Simulation summary

RhPd2(0001) slab in No. 164, t_film = 6.7 Å by GGA-PBE -> surface energy σ 1.34 J/m2